{"compound": "low-cristobalite SiO2(101) carrying 4.9 single silanol (≡Si–OH) sites per nm²", "system": "etch step (*O)3SiF + H2O(g) → (*O)2SiF(OH) + *OH (H2O breaking the Si-O back bond; biaxially strained by +4%), A_cell = 1.76 nm²", "method": "r2SCAN+rVV10", "remark": "the reference surface relaxed to a lower form", "ZPE(TS) − ZPE(adsorbed reactant) [eV]": -0.10, "zero-point energy correction to the TS energy with respect to the isolated reactants [eV]": 0.00, "vibrational zero-point correction to ΔE_ads of the unreacted molecule [eV]": 0.11, "zero-point vibrational energy (ZPVE) contribution to the reaction energy from isolated reactants to product [eV]": 0.08}